Calculated properties

* Na5PS4F2 (space group Amm2): r2SCAN electron effective mass along [100] 0.57 m0, electron effective mass along the b axis 1.2 m0, conduction-band effective mass along c 4.7 m0
* Ag3NbBr2Cl6 (space group C2/m): r2SCAN+rVV10 electron effective mass along the b axis 1.8 m0, m_e* (13° from c*) 2.3 m0, electron mass 13° off the a-axis 3.2 m0